Calculated properties

Q: What does GGA-PBEsol give for In on the Si site (InSi) in CSc3Si [Pm-3m] (12.5% In)?
A: The electronic DOS in a window of about ±0.4 eV centered on the Fermi energy is 0.395 states/eV per atom.

Task: estimate the r2SCAN+rVV10+SOC result for I on the Se site (ISe) (site 1 of 3) in As3La8Se5 [R-3m] (1 in 10).
Answer: electronic DOS in a window of about ±0.4 eV centered on the Fermi energy 0.485 states/eV per atom

Task: estimate the r²SCAN result for Hf on the Nb site (HfNb) (5-fold site) in γ-N3Nb4 (1 in 20).
Answer: electronic DOS in a window of about ±0.4 eV centered on the Fermi energy 0.382 states/eV per atom

Q: What does PET-MAD-S 1.6 (machine-learned potential) give for Ca2Zn3 [Immm]?
A: The enthalpy of formation is -0.30 eV/atom.

Task: estimate the HSE result for a neutral C-on-N antisite in Ti6CN2O3 [P-1] (36-atom cell, from the pure elements) (remark: doubtful: it includes the strain energy of another functional's geometry).
Answer: energy of formation 1.16 eV

Task: estimate the GGA-PBEsol result for Nb5PtRu6 [Immm].
Answer: B_0 261 GPa

Task: estimate the r2SCAN+D3(BJ) result for demicheleite-(Cl) (bismuth thiochloride).
Answer: hole effective mass (harmonic mean over directions) 0.783 mₑ

Task: estimate the r²SCAN result for the (010) surface of BaO5RhSr2 [Immm] (11.9 Å film).
Answer: electronic DOS in a window of about ±0.2 eV centered on the Fermi energy 0.183 states/eV per atom, spin polarisation of the electronic states near the Fermi level -88.66 % and maximum spin magnetic moment on a single atom 0.770 Bohr magnetons

Q: What does r²SCAN give for In on the Mg site (InMg) in CaMg2Rh [Pnma] (1 in 16)?
A: The electronic DOS in a window of about ±0.4 eV centered on the Fermi energy is 0.473 states/eV per atom.

Q: What does GGA-PBEsol give for Sb substituting for Co in Co3Si [P63/mmc] (1 in 18)?
A: The ΔE_sub is 2.04 eV.

Task: estimate the MS-PBEl result for the (100) surface of Mg2Sn2Sr [P4/nmm] (4.7 Å film) (remark: doubtful).
Answer: electronic DOS in a window of about ±0.2 eV centered on the Fermi energy 0.297 states/eV per atom

Q: What does HSE give for Pt on the Ni site (PtNi) (site 1 of 3) in Co4Cu3Ni3 [P3m1] (16.7% Pt) (remark: doubtful: the run may have ended in a false, metastable or unconverged electronic or spin state)?
A: The electronic DOS in a window of about ±0.4 eV centered on the Fermi energy is 0.407 states/eV per atom, the spin polarisation of the electronic states near the Fermi level is -44.87 %, the cell spin magnetic moment is 20 Bohr magnetons and the maximum spin magnetic moment on a single atom is 2.162 Bohr magnetons.